Calculated properties

| crystal | system | method | remark | E_seg at the most stable segregation site, relative to a substitutional site in bulk WSi2 (negative if bound) [eV] |
|---|---|---|---|---|
| Sn on the Si site at the (112)[1-10] symmetric tilt grain boundary in C11b WSi2 | A = 0.82 nm² per solute | r²SCAN | not checked against measurements; the solute relaxes over 1 Å off that site | -0.94 |